HSE06@PBE gives hafnium zirconium oxide (Hf3ZrO8) in Amm2 (+1.5% biaxial strain parallel to (010)) a calculated energy band gap of 6.37 eV.